Compound & Symmetry & System & Method & Remark & Result \\
\hline
rhombohedral Co2 Cu1 Sc4 & R3̄m, No. 166 & (101̄1) surface plane, 11.2 Å film & HSE06 & doubtful: it includes the strain energy of another functional's geometry & surface energy per unit area 1.67 J m-2 \\
Cu6MnO8 & I4/mmm & Bi substituting for Cu, 1 in 12 & r2SCAN & - & substitutional energy 0.08 eV \\
cubic N4 Ti1 V3 & Pm3̄m, No. 221 & - & SevenNet-l3i5 (machine-learned potential) & - & average volume per atom 9.0 Å^3/atom \\
tetragonal Mo1 O6 Sn2 & P4₂/mnm, No. 136 & (001) surface plane, 4.9 Å film & PBEsol & - & magnetization M 0.00 μB per atom \\
rhombohedral C1 Sb1 Ti6 & R3̄, No. 148 & germanium on the antimony site (GeSb), 1 in 4 & PBEsol & - & DOS within ~0.4 eV of EF 0.886 states/eV per atom \\
tetragonal Ba1 Bi2 Mg1 & P4/nmm, No. 129 & (100) surface plane, 9.3 Å film & PBEsol & - & work function 3.60 eV \\
hexagonal Ge2 Nb3 Si1 Ti3 & P6̄2m, No. 189 & - & MS-B86bl & doubtful: it includes the strain energy of another functional's geometry & enthalpy of formation -0.64 eV per atom \\
tetragonal Ca1 Nb2 O8 Zr1 & I4̄m2, No. 119 & - & r2SCAN & - & density 4.441 g/cm^3; mean nearest-neighbor separation 1.907 Å; lattice parameter along the a axis 7.151 Å; unit-cell parameter c 6.509 Å; Nb–neighbour distance averaged over the 4 closest atoms 1.843 Å \\